* reaction 3 Rh(Me-amd)(CO)2(g) + 2 Si2H6(g) → Rh3Si4(s) + 3/2 CH3CHNCH3(g) + 3/2 CH3NCCH2(g) + 3 HCN(g) + 6 CO(g) + 9 H2(g), Me-amd: N,N'-dimethylacetamidinate: rev-vdW-DF2 (remark: this method missed its lab check, putting depositions too far uphill) reaction energy from total electronic energies 5.65 eV, reaction free energy at 200 °C with each gas at 1 bar -5.83 eV, reaction free energy at 300 °C with each gas at 1 bar -7.88 eV, reaction free energy at 400 °C with each gas at 1 bar -9.94 eV
* cleavage of free SiHCl2I⁺ into SiHCl2 and I with the charge retained on the I fragment: ωB97M-V//ωB97X-D3(BJ) (remark: not checked against measurements) dissociation energy at 0 K 3.76 eV
* the gas-phase dissociation NBr → N + Br: PBE0-D3(BJ)//ωB97X-D3(BJ) (remark: not checked against measurements) bond dissociation energy at 0 K 2.37 eV
* Ru(0001), with a quarter layer of O in hcp hollows (2×2), C atom (bonded to 2 H, N and C; C-N 1.46 Å, C-C 1.51 Å; one of 2 alike) of intact adsorbed NEt3, coverage 0.99 per nm²: PBEsol ΔSCF on r2SCAN+rVV10 geometries (remark: its lab check passed, but had no case like this) BE(C 1s) relative to the Fermi edge with single-line experimental calibration 285.36 eV
* hcp Mg (P63/mmc): TASK (remark: not checked against measurements) ρλ along the a axis at constant λ 16.4 ×10⁻¹⁶ Ω m², ρλ along the c axis at constant λ 12.9 ×10⁻¹⁶ Ω m², product of bulk resistivity and electron mean free path, averaged over current directions, with constant mean free path 15.0 ×10⁻¹⁶ Ω m²
* one Cs atom on free-standing monolayer 1H-TaS2 with two S vacancies, one in each face and as close as they can be, where it lands: rev-vdW-DF2 net Bader charge of Cs 0.87 e, Hirshfeld atomic spin moment, Cs 0.00 μ_B, total magnetic moment 0 μ_B, shortest Cs–Ta interatomic distance 4.13 Å
* bare (110) face of tungsten, reaction HfCl4 → HfCl3* + Cl* at a full inhibitor layer of acetic acid (bound by AcOH → C2H3O2* + ½ H2; 7.4 per nm²), surface cell area 1.48 nm²: rev-vdW-DF2//r2SCAN+rVV10 (remark: not checked against measurements; the inhibitors move aside, over an unknown barrier) energy change of reaction from isolated reactants to adsorbed products 0.54 eV
* bare, unpassivated (-111) surface of the monoclinic polymorph of ZrO2, C atom (bonded to 3 H and N; C-N 1.45 Å; one of 7 alike) of intact adsorbed Hf(NMe2)4, surface concentration Γ = 0.75 nm⁻²: r2SCAN on r2SCAN+rVV10 geometries ground-state q_Bader(C) 0.37 e, Bader charge on core-ionised C, counting the hole's positive charge -0.76 e, Bader electrons gained by the adsorbate upon core-hole creation (overestimates the charge transfer) 0.16, spread of the C 1s initial-state shifts across like atoms (highest minus lowest) 0.23 eV
* amorphous Ta2O5 with 4.7 OH per nm², MoCl5 adsorbed on a full inhibitor layer of butanethiol (bound by BuSH + OH* → C4H9S* + H2O; 3.1 per nm²), 1.27 nm² cell: transition-state theory on optB88-vdW//r2SCAN+rVV10 (remark: not checked against measurements; one patch of a glass that a learned potential made; other bonds change too; the slab has a lower form; with estimated vibrations) Arrhenius activation energy of molecular desorption at 400 °C 1.34 eV, log10 k_des (k_des in s⁻¹) for desorption of the intact molecule at 250 °C 3.9, log10 k_des (k_des in s⁻¹) for desorption of the intact molecule at 400 °C 6.9, log10 k_des (k_des in s⁻¹) for desorption of the intact molecule at 550 °C 8.7
* AlN (P63mc), lattice Al atom given an initial recoil energy, wurtzite, PKA bonded to 4 N, 192-atom supercell at 0 K, launched away from a bonded neighbor about 3° off that bond axis, 67° from the direction to a bonded neighbor, 72° from the c axis, impact parameter 1.3 Å with the Al atom 4.2 Å ahead, single trajectory at a PKA energy of 29.7 eV: r2SCAN molecular dynamics PE at 37.07 fs, referenced to the perfect lattice 18.83 eV, PE at 54.05 fs, referenced to the perfect lattice 21.65 eV, PE at 81.15 fs, referenced to the perfect lattice 22.39 eV, PE at 120.1 fs, referenced to the perfect lattice 21.20 eV, PE at 180.5 fs, referenced to the perfect lattice 18.57 eV, PE at 271.73 fs, referenced to the perfect lattice 17.12 eV
* amorphous Ga2O3, Ga atom (bonded to 4 O; 3.51 Å from the defect) at an O vacancy holding two H (charge +2; as one H on metal and a hydroxyl; the missing O was bonded to 3 Ga; nearest metals Ga at 1.8 Å, Ga at 1.8 Å, Ga at 2.6 Å, Ga at 3.1 Å and Ga at 3.5 Å): DFT-r2SCAN (remark: such values missed their lab check; a learned potential made the glass) ⁷¹Ga quadrupolar coupling constant C_Q 15.9 MHz, asymmetry parameter η of the electric field gradient tensor 0.66
* CH3CH2CH3(a) → CH3CH2CH2(a) + H(a) on the Si-terminated (112) face of the tetragonal polymorph of MoSi2: rev-vdW-DF2 (remark: not checked against measurements) reaction energy for separately adsorbed reactants and products -0.75 eV
* gas-phase ion-pair formation e⁻ + GaMe2(GeH3) → GaMe(GeH3)⁺ + CH3⁻ + e⁻: r2SCAN-D4//ωB97X-D3(BJ) (remark: not checked against measurements) reaction threshold energy from thermochemistry at 0 K 9.19 eV
* 4H-SiC, point defect B_C, 4H structure, k site of the C sublattice, defect charge -1, phonon-carrier scattering excluded, isotropic average: PBEsol (partly with r2SCAN force constants) + T-matrix and Boltzmann transport (remark: the same calculation in r2SCAN missed its lab check on dopants that give free carriers; the defect's scattering is probably a little low; the change in the bonds probably reaches beyond the atoms calculated) critical defect density nc for a 10% loss of lattice thermal conductivity (LTC) at 300 K 1.2e+20 cm^-3
* N-terminated rock-salt TaN(111) / C11b MoSi2(110) junction, layers listed bottom to top, 7:3 commensurate supercell, up to 2.6% strain, close-packed directions misaligned by 19° between successive crystals: DFT-PBEsol (remark: the same calculation in r2SCAN missed its lab check; an idealized interface) adhesion work Wa of MoSi2 on underlying TaN 1.59 J m-2
* amorphous In-Ga-Zn oxide (In:Ga:Zn = 4:2:3), In atom (bonded to 5 O; 3.19 Å from the defect) at an O vacancy holding one H (charge -1; as H on metal; the missing O was bonded to 2 In and 1 Ga; nearest metals Ga at 1.7 Å, In at 2.1 Å, Zn at 2.7 Å, In at 3.4 Å and Zn at 3.5 Å): DFT-r2SCAN (remark: such values missed their lab check, which had only other elements; a learned potential made the glass; it may ionize in a larger cell; metals trap two of the electrons, and in HSE06 such forms are almost never as stable as charge +1; includes a lasting rearrangement of the glass) ¹¹⁵In NQCC (C_Q) 216 MHz, asymmetry parameter η of the electric field gradient tensor 0.63
* NH2⁻ formation from gaseous CoF(NH2) by electron-induced ion-pair dissociation, leaving CoF⁺: CCSD(T)//ωB97X-D3(BJ) (remark: not checked against measurements) reaction threshold energy from thermochemistry at 0 K 11.55 eV
* gaseous C2HF3⁺, doublet, cation of: trifluoroethylene: ωB97X-D3(BJ) least positive Hirshfeld partial charge among the fluorine atoms 0.09 e, maximum Hirshfeld partial charge among the F atoms 0.10 e, CH group charge (Hirshfeld) 0.38 e, Hirshfeld partial atomic charge on the carbon without a bonded hydrogen neighbour 0.34 e, lowest Hirshfeld spin population among the fluorine atoms 0.09, highest Hirshfeld spin population among the fluorine atoms 0.14
* Ti-substituted Pca2₁ Hf0.5Zr0.5O2, 3.12% of cation sites, fully relaxed Zr16Hf15TiO64 supercell, one special quasi-random structure: DFT-HSE06 (remark: not checked against measurements) Hill average of the bulk modulus, KH 196 GPa, shear modulus (Voigt–Reuss–Hill average) 110 GPa
* gas-phase electron-impact dissociative ionization Si(SiH3)F2 + e⁻ → SiH3⁺ + SiF2 + 2e⁻: r2SCAN-D4//ωB97X-D3(BJ) (remark: not checked against measurements) reaction threshold energy from thermochemistry at 0 K 9.72 eV
* Si-N bond breaking by HF2⁻(aq) in SiCN modeled as a Si(NH2)3-N(CH3)2 cluster, 1 M etchant, 3 more waters treated explicitly, associative channel: PBE0-D3(BJ)/SMD//B3LYP-D4 (remark: this method missed its lab check; ωB97M-V's Si-N barriers are far below those from measured etch rates) ΔG‡(25 °C, largest rise from reactants or any earlier minimum) 31.0 kJ/mol, base-10 logarithm of the per-bond Eyring rate in s⁻¹ at 25 °C and an etchant concentration of 1 mol L⁻¹ 7.4
* Rh_6 on α-cristobalite SiO2(101) with 4.9 F/nm², lowest total energy among the structures sampled, no cluster-surface reaction: DFT-PBEsol (remark: the same calculation in r2SCAN+rVV10 missed its lab check) formation energy per metal atom (reference: bulk metal) 2.87 eV, per-atom atomisation energy of the adsorbed cluster into gas-phase atoms, leaving the clean slab 3.81 eV
* S substituting for W at the coincidence interface of tetragonal WSi2(110) with Si-terminated 3C-SiC(111), Γ = 1/0.71 atoms/nm², 4:9 interface supercell, twisted by 0.2°, SiC lattice strained -1.7% and -2.5%: DFT-PBEsol (remark: not checked against measurements; an idealized interface, with no sites tried inside the SiC; the solute relaxes over 1 Å off that site) ΔE_seg for the lowest-energy segregation site, bulk WSi2 substitutional reference (negative = attractive) -3.38 eV
* gaseous SnHCl3, name: trichlorohydridotin: r2SCAN-D4//ωB97X-D3(BJ) (remark: not checked against measurements) vertical IE 11.07 eV, adiabatic ionization energy (AIE) 10.72 eV, vertical electron affinity 0.53 eV, electron affinity E(optimized neutral) − E(optimized anion) 2.01 eV, E(neutral) − E(anion) at the anion's equilibrium geometry 3.22 eV